Formula & Case & Functional & Remark & net Bader charge of the iridium atom in the ground state [e] & Bader charge on Ir in the core-hole state, including the charge of the hole [e] & Range of initial-state Ir 4f7/2 core-level shifts among like atoms (max − min) [eV] \\
\hline
clean Ir(111) & surface Ir atom (bonded to 9 Ir, and to Cl of the adsorbate; level with the adsorbate-free surface's top heavy atom; one of 4 alike) beside reacted WOCl4 (split into Cl3OW (on Ir) and Cl (on Ir)), adsorbate coverage of 0.98 per nm² & r²SCAN on r²SCAN+rVV10 geometries & other products may be lower & 0.05 & -0.11 & 0.09 \\